DFT results

- bare Cu(111), surface Cu atom (bonded to 9 Cu, and to Si of the adsorbate; level with the adsorbate-free surface's top heavy atom; Cu-Cu 2.47 to 2.57 Å, Cu-adsorbate Si 2.27 Å) beside reacted SiHCl3 (split into Cl2HSi (on Cu) and Cl (on Cu)), coverage 1.14 per nm²: RPBE ΔSCF on r2SCAN+rVV10 geometries (remark: its lab check passed, but had no case like this; other products may be lower) Cu 2p3/2 core-level binding energy (CLBE, Fermi-level reference, aligned to one measured peak) 933.11 eV, Cu 2p3/2 core-level shift with respect to the substrate line 0.30 eV